Computed values

According to SevenNet-0+D3(BJ) (machine-learned potential), ordered InGa$_{0.5}$Al$_{0.5}$O$_{3}$ (P$\bar{6}$m2, no. 187) has a stiffness matrix element C44 of 87.93 GPa, a Poisson's ratio ν$_{H}$ in the Hill approximation of 0.327, a v$_{L}$ (polycrystal) of 6.709 km/s, a transverse sound velocity v$_{t}$ of the polycrystalline aggregate of 3.399 km/s and an elastic Debye temperature θ$_{D}$ of 503.7 K.